{"formula": "4H-silicon carbide", "case": "substitutional Be impurity at the C site, 4H, Be_C(k), q = +4, Be atom relaxed off-site, akin to an Be_i–vacancy complex", "xc": "HSE06 hybrid DFT", "remark": "from a small supercell, whose images affect the defect strongly", "d(Be–Si) for the 6th closest Si atom among the neighbours of Be and of its initial site [angstrom]": 2.41, "Be–Si stretching force constant for the 6th nearest Si among the neighbors of Be and of its initial site [eV/Å²]": 2.8, "d(Be–Si) for the 7th closest Si atom among the neighbours of Be and of its initial site [angstrom]": 4.01, "Be–Si stretching force constant for the 7th nearest Si among the neighbors of Be and of its initial site [eV/Å²]": 1.2}